First-principles data

r2SCAN meta-GGA run on intermetallic Zr3Co6Ga2 (Im-3m) finished: average Bader volume of Zr = 16.2 Å^3, average Bader volume of Co = 13.1 Å^3, average Bader volume of Ga = 15.6 Å^3
r2SCAN meta-GGA run on V4Ga2CN (P-3m1) finished: average Bader volume of V = 9.5 Å^3, average Bader volume of Ga = 17.6 Å^3, average Bader volume of C = 10.4 Å^3, average Bader volume of N = 9.6 Å^3
r2SCAN meta-GGA run on intermetallic Ir5Ga4Al (P4/mmm) finished: average Bader volume of Ir = 18.9 Å^3, average Bader volume of Ga = 9.8 Å^3, average Bader volume of Al = 4.1 Å^3
r2SCAN meta-GGA run on intermetallic La2PdSn2 (C2/m) finished: average Bader volume of La = 24.9 Å^3, average Bader volume of Pd = 25.2 Å^3, average Bader volume of Sn = 31.9 Å^3
r2SCAN+rVV10 run on Ag2Al2Te3S (C2) finished: average Bader volume of Ag = 23.9 Å^3, average Bader volume of Al = 7.4 Å^3, average Bader volume of Te = 42.6 Å^3, average Bader volume of S = 30.5 Å^3
r2SCAN meta-GGA run on intermetallic Ca3AuAl3 (C2/m) finished: average Bader volume of Ca = 15.9 Å^3, average Bader volume of Au = 38.7 Å^3, average Bader volume of Al = 30.6 Å^3
r2SCAN+U run on CuMgAs2O7 (P21/c) finished: average Bader volume of Cu = 10.3 Å^3, average Bader volume of Mg = 4.9 Å^3, average Bader volume of As = 7.4 Å^3, average Bader volume of O = 14.5 Å^3
r2SCAN meta-GGA run on calcium iridium palladium germanide Ca2Ir3PdGe4 (P-4m2) finished: average Bader volume of Ca = 13.2 Å^3, average Bader volume of Ir = 24.2 Å^3, average Bader volume of Pd = 19.2 Å^3, average Bader volume of Ge = 15.8 Å^3
r2SCAN meta-GGA run on intermetallic Nb3W2Mo3 (Immm) finished: average Bader volume of Nb = 14.8 Å^3, average Bader volume of W = 18.2 Å^3, average Bader volume of Mo = 17.0 Å^3
r2SCAN meta-GGA run on MgTiCo2 (P4/mmm) finished: average Bader volume of Mg = 5.5 Å^3, average Bader volume of Ti = 9.7 Å^3, average Bader volume of Co = 19.5 Å^3
r2SCAN meta-GGA run on intermetallic RuIr3Ga4 (I4/mmm) finished: average Bader volume of Ru = 15.6 Å^3, average Bader volume of Ir = 18.1 Å^3, average Bader volume of Ga = 9.9 Å^3
r2SCAN meta-GGA run on intermetallic Ti6IrSn (Amm2) finished: average Bader volume of Ti = 13.2 Å^3, average Bader volume of Ir = 29.7 Å^3, average Bader volume of Sn = 27.5 Å^3
r2SCAN meta-GGA run on lanthanum palladium bismuth arsenide La2Pd4BiAs3 (P-4m2) finished: average Bader volume of La = 22.4 Å^3, average Bader volume of Pd = 19.7 Å^3, average Bader volume of Bi = 24.1 Å^3, average Bader volume of As = 20.6 Å^3
r2SCAN+rVV10 run on C8H17ClF2N3O2P (P-1) finished: average Bader volume of F = 15.6 Å^3
r2SCAN meta-GGA run on intermetallic Zr2Pd3Zn (P4mm) finished: average Bader volume of Zr = 13.5 Å^3, average Bader volume of Pd = 20.1 Å^3, average Bader volume of Zn = 15.6 Å^3
r2SCAN meta-GGA run on cerium iridium germanide Ce2Ir3Ge5 (Ibam) finished: average Bader volume of Ce = 19.7 Å^3, average Bader volume of Ir = 21.9 Å^3, average Bader volume of Ge = 16.0 Å^3
r2SCAN meta-GGA run on intermetallic ScPt2Au (P4/mmm) finished: average Bader volume of Sc = 9.4 Å^3, average Bader volume of Pt = 18.9 Å^3, average Bader volume of Au = 18.1 Å^3
r2SCAN+U run on Mg30NiVO32 (P4/mmm) finished: average Bader volume of Mg = 4.5 Å^3, average Bader volume of Ni = 8.6 Å^3, average Bader volume of V = 9.4 Å^3, average Bader volume of O = 13.9 Å^3
r2SCAN meta-GGA run on magnesium rhodium boride Mg3Rh4B2 (P2/m) finished: average Bader volume of Mg = 5.5 Å^3, average Bader volume of Rh = 21.6 Å^3, average Bader volume of B = 7.0 Å^3
r2SCAN meta-GGA run on potassium niobium oxide KNb3O8 (Cmcm) finished: average Bader volume of K = 20.9 Å^3, average Bader volume of Nb = 9.7 Å^3, average Bader volume of O = 16.0 Å^3
r2SCAN meta-GGA run on Pd5In (C2/m) finished: average Bader volume of Pd = 15.9 Å^3, average Bader volume of In = 14.3 Å^3
r2SCAN meta-GGA run on intermetallic Ca2Rh3IrGa4 (P-4m2) finished: average Bader volume of Ca = 13.5 Å^3, average Bader volume of Rh = 22.9 Å^3, average Bader volume of Ir = 23.6 Å^3, average Bader volume of Ga = 15.4 Å^3
r2SCAN meta-GGA run on intermetallic Nb4WMo3 (P4/mmm) finished: average Bader volume of Nb = 14.9 Å^3, average Bader volume of W = 19.5 Å^3, average Bader volume of Mo = 18.2 Å^3
r2SCAN meta-GGA run on intermetallic TiVMo4 (C2/m) finished: average Bader volume of Ti = 10.1 Å^3, average Bader volume of V = 11.3 Å^3, average Bader volume of Mo = 17.4 Å^3
r2SCAN meta-GGA run on intermetallic YTi4Rh5 (P4/mmm) finished: average Bader volume of Y = 15.2 Å^3, average Bader volume of Ti = 9.4 Å^3, average Bader volume of Rh = 21.0 Å^3
r2SCAN+rVV10 run on C9H12BrNO3S (P-1) finished: average Bader volume of C = 8.7 Å^3, average Bader volume of H = 6.2 Å^3, average Bader volume of O = 16.8 Å^3, average Bader volume of N = 11.5 Å^3, average Bader volume of S = 5.6 Å^3, average Bader volume of Br = 34.0 Å^3
r2SCAN meta-GGA run on intermetallic Sr2NiCu3 (Fmmm) finished: average Bader volume of Sr = 19.5 Å^3, average Bader volume of Ni = 22.5 Å^3, average Bader volume of Cu = 22.3 Å^3
r2SCAN+rVV10 run on C10H16MgO14 (P2/m) finished: average Bader volume of Mg = 4.5 Å^3, average Bader volume of H = 2.1 Å^3, average Bader volume of C = 8.0 Å^3, average Bader volume of O = 16.8 Å^3
r2SCAN meta-GGA run on Sc2InSe (R3m) finished: average Bader volume of Sc = 13.2 Å^3, average Bader volume of In = 36.0 Å^3, average Bader volume of Se = 27.8 Å^3
r2SCAN+rVV10 run on AlSAt (Pca21) finished: average Bader volume of Al = 6.0 Å^3, average Bader volume of S = 33.5 Å^3, average Bader volume of At = 56.2 Å^3
r2SCAN meta-GGA run on titanium nickel aluminum nitride Ti3NiAl2N (Fd-3m) finished: average Bader volume of Ti = 10.7 Å^3, average Bader volume of Ni = 24.4 Å^3, average Bader volume of Al = 11.3 Å^3, average Bader volume of N = 11.7 Å^3
r2SCAN meta-GGA run on intermetallic NbV3W4 (P4/mmm) finished: average Bader volume of Nb = 13.7 Å^3, average Bader volume of V = 10.3 Å^3, average Bader volume of W = 18.9 Å^3